Calculated properties

DFT-r2SCAN gives Ba2Ta3O9 in P-3m1 a spin polarisation of the current, negative for the minority spin of 0.00 %, a lowest plasma frequency of any direction of 3.36 eV, a highest plasma frequency of any direction of 3.41 eV, a resistivity times mean free path of 25.6 10⁻¹⁶ Ω m², a resistivity times mean free path, along the best axis of 25.4 10⁻¹⁶ Ω m² and a resistivity times mean free path, along the worst axis of 26.1 10⁻¹⁶ Ω m².
DFT-r2SCAN predicts that Sr3Si4 in Immm has a spin polarisation of the current, negative for the minority spin of 0.00 %, a lowest plasma frequency of any direction of 2.05 eV, a highest plasma frequency of any direction of 4.40 eV, a resistivity times mean free path of 24.0 10⁻¹⁶ Ω m², a resistivity times mean free path, along the best axis of 12.8 10⁻¹⁶ Ω m² and a resistivity times mean free path, along the worst axis of 43.5 10⁻¹⁶ Ω m².
r2SCAN+rVV10 gives Ba2N in R-3m a spin polarisation of the current, negative for the minority spin of 0.00 %, a root-mean-square Fermi velocity of 3.01 10⁵ m/s, a lowest plasma frequency of any direction of 0.74 eV, a resistivity times mean free path of 36.7 10⁻¹⁶ Ω m², a resistivity times mean free path, along the best axis of 26.4 10⁻¹⁶ Ω m² and a resistivity times mean free path, along the worst axis of 164.2 10⁻¹⁶ Ω m².
DFT-r2SCAN gives Ba3CaGa3 in P6_3/mmc a spin polarisation of the current, negative for the minority spin of 0.00 %, a lowest plasma frequency of any direction of 1.61 eV, a highest plasma frequency of any direction of 1.89 eV, a resistivity times mean free path of 42.4 10⁻¹⁶ Ω m², a resistivity times mean free path, along the best axis of 38.4 10⁻¹⁶ Ω m² and a resistivity times mean free path, along the worst axis of 53.6 10⁻¹⁶ Ω m².